First-principles data

[PBE0-D3(BJ) on r2SCAN+rVV10 geometries] amorphous Y2O3, one N2 molecule (remark: not checked against measurements; a learned potential made the glass; in some cells the gas is partly an ion, which semilocal DFT favours, or a lower path may be missing, or counted from a lower form of the glass, or one of the path's saddles is unconfirmed, so the barrier may be too low): barrier to diffusion (highest point of the easiest path through the glass, relative to the lowest site, median over 5 cells) = 2.67 eV